Computed values

| Formula | Space group | Method | Resistivity times mean free path along worst axis [×10⁻¹⁶ Ω m²] | Spin polarisation of current [%] |
|---|---|---|---|---|
| Ni15PdAl4 | P4/mmm | DFT-r2SCAN | 21.5 | 19 |